Calculated properties

Task: estimate the HSE result for Ga7 In1 P8 [R3m, no. 160].
Answer: theoretical min. direct gap 2.027 eV

Experimentally, unstrained GeTe (rhombohedral, R3m) has a highest zone-centre phonon of 140 cm⁻¹ (A1 mode, Raman).
Q: What does r²SCAN give for alpha-germanium telluride [R3m, no. 160] (+2% strain applied along the [112̄0] axis) (remark: without LO-TO splitting)?
A: The highest phonon wavenumber at q = 0 (without LO–TO splitting) is 154 1/cm.

Q: What does r²SCAN give for Al1 Ba2 Co1 [R3m, no. 160]?
A: The heat of formation is 0.1 eV per atom.

Q: What does r²SCAN give for B2 VRu [Pm3̄m, no. 221]?
A: The density of states within about 0.2 eV of the Fermi energy is 1.561 states/eV per atom and the average vF is 3.142 10⁵ m/s.

Q: What does r²SCAN give for AlB2-type CrB2 [P6/mmm] (+2.25% biaxial strain in the (11-20) plane)?
A: The min. optical phonon freq. at Γ (imag. as negative) is 386.6 1/cm.

Task: estimate the LDA result for Ag1 Bi1 Br2 S1 [Cmcm, no. 63].
Answer: V/N 24 Å³ per atom

Q: What does r2SCAN+SOC give for Ni6 Ta1 V1 [Cmmm, no. 65] (+2% strain applied along the [100] axis)?
A: The theoretical band gap is 0.0 eV.

Q: What does rSCAN give for Y3AgAl5 [P-62m]?
A: The theoretical band gap is 0.0 eV.